Computed values

DFT (r2SCAN) run on monoclinic zirconium dioxide, C_i migration, path: the lowest for long-range travel within one plane, charge -2 (remark: energies and stresses disagree on it; not checked against measurements) finished: migration volume ΔV_m = ∂E_m/∂P = -0.4 Å^3
hybrid DFT (HSE06) run on HfZrO4 (HZO) in Pc, As_i migration, an ordered alloy, path: the lowest for long-range travel along one line, charge -1 (remark: a rival form or path lies close; not checked against measurements) finished: migration volume ΔV_m = ∂E_m/∂P = -2.4 Å^3, strain derivative of the migration barrier for biaxial strain in the (001) plane (tensile positive) = 88 meV/%, strain derivative of the migration barrier for uniaxial stress along [100] (tensile strain positive) = -6 meV/%
DFT (PBEsol) run on rock-salt TiN in Fm-3m, As migration by the vacancy mechanism, path: the lowest for long-range travel, on N's site, paired with a vacancy of N (remark: a rival form or path lies close; not checked against measurements) finished: migration volume ΔV_m = ∂E_m/∂P = 6.5 Å^3, dE_m/dε for in-plane biaxial strain, (001) plane (ε > 0 in tension, min. over orientations) = -285 meV/%, strain derivative of the migration barrier for biaxial strain in the (001) plane (tensile positive), maximum over orientations = -148 meV/%, minimum strain derivative of the migration barrier over orientations, uniaxial stress along [100] (tensile strain positive) = -119 meV/%, (∂E_m/∂ε)_max over orientations, uniaxial stress along [100], tension positive = -5 meV/%
DFT (PBEsol) run on rocksalt titanium carbide in Fm-3m, F_i migration, path: the lowest for long-range travel (remark: a rival form or path lies close; not checked against measurements) finished: migration volume ΔV_m = ∂E_m/∂P = 2.8 Å^3, dE_m/dε for in-plane biaxial strain, (001) plane (ε > 0 in tension, min. over orientations) = -243 meV/%, strain derivative of the migration barrier for biaxial strain in the (001) plane (tensile positive), maximum over orientations = 11 meV/%, minimum strain derivative of the migration barrier over orientations, uniaxial stress along [100] (tensile strain positive) = -99 meV/%, (∂E_m/∂ε)_max over orientations, uniaxial stress along [100], tension positive = 109 meV/%
DFT (r2SCAN) run on monoclinic hafnia in P2_1/c, migration of the N_O–V_O pair, path: the lowest for long-range travel along one line, charge +1 (remark: a rival form or path lies close; not checked against measurements) finished: migration volume ΔV_m = ∂E_m/∂P = -3.3 Å^3, strain derivative of the migration barrier for biaxial strain in the (001) plane (tensile positive) = 27 meV/%, strain derivative of the migration barrier for uniaxial stress along [100] (tensile strain positive) = 17 meV/%
DFT (PBEsol) run on Mo (molybdenum), vacancy-mediated vanadium diffusion on the molybdenum sublattice, path: the lowest for long-range travel (remark: a rival form or path lies close; this method missed its lab check) finished: migration volume ΔV_m = ∂E_m/∂P = 1.0 Å^3, dE_m/dε for in-plane biaxial strain, (110) plane (ε > 0 in tension, min. over orientations) = -51 meV/%, strain derivative of the migration barrier for biaxial strain in the (110) plane (tensile positive), maximum over orientations = 14 meV/%, strain derivative of the migration barrier for uniaxial stress along [100] (tensile strain positive) = -8 meV/%
DFT (r2SCAN) run on AlN (aluminum nitride), migration of the Sn_Al–V_Al pair, path: the lowest for long-range travel within one plane, charge -2 (remark: a rival form or path lies close; not checked against measurements) finished: migration volume ΔV_m = ∂E_m/∂P = 0.4 Å^3, strain derivative of the migration barrier for biaxial strain in the (001) plane (tensile positive) = 14 meV/%, minimum strain derivative of the migration barrier over orientations, uniaxial stress along [100] (tensile strain positive) = -27 meV/%, (∂E_m/∂ε)_max over orientations, uniaxial stress along [100], tension positive = 26 meV/%
DFT (PBEsol) run on zincblende SiGe, Sb_i migration, an ordered alloy, path: the lowest for long-range travel within one plane, charge -1 (remark: a rival form or path lies close; not checked against measurements) finished: migration volume ΔV_m = ∂E_m/∂P = 2.9 Å^3, dE_m/dε for in-plane biaxial strain, (001) plane (ε > 0 in tension, min. over orientations) = -128 meV/%, strain derivative of the migration barrier for biaxial strain in the (001) plane (tensile positive), maximum over orientations = 89 meV/%, minimum strain derivative of the migration barrier over orientations, uniaxial stress along [110] (tensile strain positive) = -92 meV/%, (∂E_m/∂ε)_max over orientations, uniaxial stress along [110], tension positive = 51 meV/%
DFT (PBEsol) run on Al in Fm-3m, Mn migration by the vacancy mechanism, path: the lowest for long-range travel, on Al's site, paired with a vacancy of Al (remark: a rival form or path lies close; this method missed its lab check) finished: migration volume ΔV_m = ∂E_m/∂P = 8.1 Å^3, dE_m/dε for in-plane biaxial strain, (111) plane (ε > 0 in tension, min. over orientations) = -72 meV/%, strain derivative of the migration barrier for biaxial strain in the (111) plane (tensile positive), maximum over orientations = -21 meV/%, minimum strain derivative of the migration barrier over orientations, uniaxial stress along [100] (tensile strain positive) = -63 meV/%, (∂E_m/∂ε)_max over orientations, uniaxial stress along [100], tension positive = 13 meV/%
DFT (r2SCAN) run on α-tantalum, B_i migration, path: the lowest for long-range travel (remark: the same calculation in PBEsol missed its lab check) finished: migration volume ΔV_m = ∂E_m/∂P = 0.0 Å^3, dE_m/dε for in-plane biaxial strain, (110) plane (ε > 0 in tension, min. over orientations) = -41 meV/%, strain derivative of the migration barrier for biaxial strain in the (110) plane (tensile positive), maximum over orientations = 82 meV/%, minimum strain derivative of the migration barrier over orientations, uniaxial stress along [100] (tensile strain positive) = -55 meV/%, (∂E_m/∂ε)_max over orientations, uniaxial stress along [100], tension positive = 110 meV/%
hybrid DFT (HSE06) run on beta-gallium(III) oxide, migration of the Zr_Ga–V_Ga pair, path: the lowest for long-range travel along one line, charge -2 (remark: depends on the cell's size; a rival form or path lies close; not checked against measurements) finished: migration volume ΔV_m = ∂E_m/∂P = 1.9 Å^3, strain derivative of the migration barrier for biaxial strain in the (001) plane (tensile positive) = 114 meV/%, strain derivative of the migration barrier for uniaxial stress along [100] (tensile strain positive) = 90 meV/%
DFT (PBEsol) run on 4H-silicon carbide in P6_3mc, migration of the Ge_Si–V_Si pair, path: the lowest for long-range travel within one plane, charge -2 (remark: a rival form or path lies close; the pair may not be bound; not checked against measurements) finished: migration volume ΔV_m = ∂E_m/∂P = -1.4 Å^3
DFT (r2SCAN) run on C in Fd-3m, B migration by the interstitial mechanism, path: the lowest for long-range travel, charge +1 (remark: a rival form or path lies close; this method missed its lab check) finished: migration volume ΔV_m = ∂E_m/∂P = -1.3 Å^3, dE_m/dε for in-plane biaxial strain, (001) plane (ε > 0 in tension, min. over orientations) = -10 meV/%, strain derivative of the migration barrier for biaxial strain in the (001) plane (tensile positive), maximum over orientations = 105 meV/%, minimum strain derivative of the migration barrier over orientations, uniaxial stress along [110] (tensile strain positive) = -180 meV/%, (∂E_m/∂ε)_max over orientations, uniaxial stress along [110], tension positive = 170 meV/%
DD-r²SCAN run on GaN (gallium nitride), migration of the P_N–V_N pair, path: the lowest for long-range travel, charge +1 (remark: a rival form or path lies close; not checked against measurements) finished: migration volume ΔV_m = ∂E_m/∂P = 2.7 Å^3, strain derivative of the migration barrier for biaxial strain in the (001) plane (tensile positive) = -132 meV/%, minimum strain derivative of the migration barrier over orientations, uniaxial stress along [100] (tensile strain positive) = -102 meV/%, (∂E_m/∂ε)_max over orientations, uniaxial stress along [100], tension positive = 61 meV/%
hybrid DFT (HSE06) run on InP (indium phosphide), Si_i migration, path: the lowest for long-range travel, charge +2 (remark: a rival form or path lies close; the same calculation in r2SCAN missed its lab check) finished: migration volume ΔV_m = ∂E_m/∂P = 9.2 Å^3, dE_m/dε for in-plane biaxial strain, (001) plane (ε > 0 in tension, min. over orientations) = -67 meV/%, strain derivative of the migration barrier for biaxial strain in the (001) plane (tensile positive), maximum over orientations = -4 meV/%, minimum strain derivative of the migration barrier over orientations, uniaxial stress along [110] (tensile strain positive) = -68 meV/%, (∂E_m/∂ε)_max over orientations, uniaxial stress along [110], tension positive = 63 meV/%
RPBE run on MnP-type nickel monosilicide in Pnma, migration of the Zr_Ni–V_Ni pair, path: the lowest for long-range travel along one line (remark: a rival form or path lies close; not checked against measurements) finished: migration volume ΔV_m = ∂E_m/∂P = 7.2 Å^3, strain derivative of the migration barrier for biaxial strain in the (001) plane (tensile positive) = -159 meV/%, strain derivative of the migration barrier for uniaxial stress along [100] (tensile strain positive) = -131 meV/%